DFT results

Compound; Symmetry; Method; Remark; ΔE_mix vs. Pm3̄m SrFeO₃ and Pm3̄m SrAlO₃ [meV per atom]
cubic Sr₂AlFeO₆; Fm3̄m; PET-OMat-S (machine-learned potential); "not the ground state; doubtful: the cell and its end members may not have kept one structure"; 29.06